Calculated properties

orthorhombic lutetium chromite / r2SCAN+U / overpotential for water oxidation to O₂ 0.58 V / ΔG_O* − ΔG_OH* 1.66 eV / free energy of adsorption ΔG_ads of OH 0.05 eV / absolute deviation of the OH* → O* reaction free energy from 1.6 eV 0.06 eV